First-principles data

DFT-r2SCAN gives Ge-site Ce in ordered Ge0.25Si0.75 (P-4m2) (ordered alloy) a distance from the Ce atom to its nearest neighbour, Si (charge +1) of 2.72 Å, a displacement of the Ce atom from the lattice site (charge +1) of 1.03 Å, a distance from the Ce atom to its nearest neighbour, Si (charge -1) of 2.80 Å and a displacement of the Ce atom from the lattice site (charge -1) of 1.03 Å.